First-principles data

Q: What does PET-OMat-S+D3(BJ) (machine-learned potential) give for a Se_Cl center in Na₃InCl₆ [R-3] (1 in 18)?
A: The substitution energy is 3.15 eV.

Task: estimate the PBEsol result for a neutral Mo_V center in Mo₂VO₆ [P4₂/mnm] (36-atom cell).
Answer: density of states within about 0.4 eV of the Fermi level 0.447 states/eV per atom, spin polarisation near the Fermi level 5.77 %, net spin moment of the cell 0.593 μB and largest spin moment on one atom 0.830 μB

Q: What does r2SCAN give for a film, in (10-10) orientation, of LuAgSn (about 8 Å thick, with Cu for the outermost Ag)?
A: The work function is 4.55 eV.

Q: What does r2SCAN give for the (100) face of Fr₄RbBr₅ [Immm] (7.7 Å film)?
A: The ionization potential is 5.37 eV.

Q: What does MS-PBEl give for a Hf_Ti center (next to 8 Ru) in Ti₄MoRu₃ [P4/mmm] (1 in 16)?
A: The density of states within about 0.4 eV of the Fermi level is 0.550 states/eV per atom.

Task: estimate the HSE06 result for the (010) face of alpha-PbCl2-type MnF₂ (10.5 Å film) (remark: not the ground state).
Answer: electron affinity 3.21 eV

Task: estimate the r2SCAN+SOC result for an Au_Pd center in PdNiGe [P4/nmm] (25% Au).
Answer: density of states within about 0.4 eV of the Fermi level 0.375 states/eV per atom

Q: What does r2SCAN give for a Sn_Sb center in Al₆As₅Sb [R3] (1 in 4) (remark: doubtful)?
A: The net spin moment of the cell is 0.449 μB and the largest spin moment on one atom is 0.060 μB.